Ga₂ScZr₆P₃ (No. 12)
functional: BEEF-vdW
energy of formation: -0.7 eV per atom

ordered Rb₀.₅K₀.₅CdAs (No. 164)
functional: PBEsol
energy of formation: -0.4 eV per atom

ZrTiSi2 (P21/m)
functional: r2SCAN
energy of formation: -0.9 eV per atom

ZrCu₂P₂ (No. 164)
functional: SOGGA11
energy of formation: -0.8 eV per atom

Ni₂Rh₃TiHf₂B (No. 38)
functional: WC
remark: doubtful: it includes the strain energy of another functional's geometry
energy of formation: -0.8 eV per atom

Ga3In2P4Sb (Cm)
functional: optPBE-vdW
energy of formation: -0.3 eV per atom

PdTaTiHf (No. 99)
functional: SevenNet-0 (machine-learned potential)
remark: doubtful: it relaxed to a cell whose proportions differ from the given one's by over 8%
energy of formation: -0.4 eV per atom

Co₂PtTi₃ (No. 123)
functional: r2SCAN
remark: doubtful
energy of formation: -0.6 eV per atom

Zn₂ScSbS₆ (No. 146)
functional: PBEsol
energy of formation: -0.7 eV per atom

ordered Hg₀.₂₅Cd₀.₇₅S₀.₂₅Te₀.₇₅ (No. 38)
functional: r2SCAN
energy of formation: -0.5 eV per atom

Ga₂PtCuTi₂ (No. 187)
functional: r2SCAN+SOC
energy of formation: -0.6 eV per atom

CdAg₂GeTe₄ (No. 121)
functional: r2SCAN+D3(BJ)-ATM+SOC
energy of formation: -0.2 eV per atom

SiP (P63mc)
functional: HSE06+D3(BJ)
energy of formation: 0.0 eV per atom
expt.: SiP (Cmc21): formation enthalpy = -62 kJ/mol (298 K, relative to white phosphorus)

ordered TiW₀.₅Mo₀.₅C₂ (No. 10)
functional: PET-MAD-S 1.6 (machine-learned potential)
energy of formation: -0.5 eV per atom

RhY (No. 194)
functional: optPBE-vdW
energy of formation: -0.8 eV per atom
expt.: RhY (Pm-3m): formation enthalpy = -152 kJ/mol (298 K, high temperature calorimetry)

CaMgZn2In (I-4m2)
functional: PET-MAD-S 1.6 (machine-learned potential)
energy of formation: -0.3 eV per atom

LaIrGe₂Sn (No. 107)
functional: rev-vdW-DF2
energy of formation: -0.5 eV per atom

MoTa₂Si₂ (No. 127)
functional: vdW-DF-C09
energy of formation: -0.5 eV per atom

RuScK₂O₆ (No. 225)
functional: LDA
energy of formation: -2.1 eV per atom

MgZn2Se3 (Pmn21)
functional: r2SCAN
energy of formation: -1.0 eV per atom

Al₃Cu₂ZnZrSc₂ (No. 38)
functional: PET-OMat-S (machine-learned potential)
energy of formation: -0.4 eV per atom

BiInO3 (Pna21)
functional: vdW-DF-cx
remark: doubtful: it includes the strain energy of another functional's geometry
energy of formation: -1.5 eV per atom

BaIrAs2 (R-3m)
functional: r2SCAN
energy of formation: -0.8 eV per atom

ordered Mg₀.₂₅Hg₀.₁₂₅Zn₀.₆₂₅Se (No. 156)
functional: r2SCAN
energy of formation: -0.9 eV per atom

Na2Zn2GeSn (P-6m2)
functional: PBEsol
energy of formation: 0.0 eV per atom

LaIr5Al2 (I4/mmm)
functional: RPA@r2SCAN
energy of formation: -0.5 eV per atom

PtAg₇ (No. 225)
functional: HSE06
remark: doubtful: it includes the strain energy of another functional's geometry
energy of formation: 0.0 eV per atom

CaAsS₃ (No. 148)
functional: LDA
energy of formation: -0.9 eV per atom

MnCoNi2Te8 (C2/m)
functional: LDA
remark: not the ground state; doubtful: it includes the strain energy of another functional's geometry
energy of formation: -0.2 eV per atom

CaZn3O4 (Amm2)
functional: SevenNet-0 (machine-learned potential)
energy of formation: -1.8 eV per atom

Ba₂Sb (No. 225)
functional: HSE06
energy of formation: -1.0 eV per atom

Y₂C₃N₆ (No. 12)
functional: SG4
remark: doubtful: it includes the strain energy of another functional's geometry
energy of formation: -0.8 eV per atom